[r²SCANh] Ag16Hg8PdGe8S31 [No. 1]: energy of formation = -0.31 eV/atom
[DFT-r2SCAN] Ti3WN4 [No. 217]: net moment = 0.00 μB/atom
[r²SCAN+rVV10] (2 0 1)-oriented Mg3Rh2Cu2CdSb4 surface [No. 115]: surface energy = 1.15 J/m2
[DFT-r2SCAN] Bi3SnTa3WO16 [P-1]: volume = 13.9 Å³/atom
[PET-OMat, by classical dynamics] C15 ZrFe2 [Fd-3m], element: Fe, temperature: 1200, vacancies: 2 (remark: an upper limit): log10 of Fe's tracer diffusion coefficient (or its upper limit) at 1200 K with 2% of its sites empty, in dynamics under a universal potential = -8.55 cm²/s
[DFT-r2SCAN] Ca2La3N4 [No. 12]: largest atomic moment = 0.03 μB, size of the spin polarisation at Fermi level = 42 %
[DFT-r2SCAN] YIn2O2 [No. 164]: energy of formation = -2.14 eV/atom
[DFT-r2SCAN] Ni2Pd6CuAu3Al6 [No. 8]: energy of formation = -0.58 eV/atom
[DFT-r2SCAN] (1 0 2)-oriented Fe3Rh2Al surface [No. 123]: surface energy = 2.45 J/m2
[DFT-r2SCAN] ZrOSe [P4/nmm]: shear modulus = 79 GPa, Young's modulus = 202 GPa
[DFT-r2SCAN] Fe4GeSiB2 [No. 140]: net moment = 0.00 μB/atom
[DFT-r2SCAN] Zr3AlN [No. 63]: shear modulus = 97 GPa, Young's modulus = 239 GPa
[DFT-r2SCAN] Cs24Sn7As2Te23 [P1], (111) surface: surface energy = 0.18 J/m2
[DFT-HSE06] NaZnInS3 [No. 160]: calculated band gap = 3.08 eV
[r²SCAN+rVV10] (0001)-oriented TlSnNb2S4 surface [No. 164]: work function = 6.12 eV
[DFT-PBEsol] (10-13)-oriented Zr4SnB2N2 surface [No. 187]: surface energy = 1.92 J/m2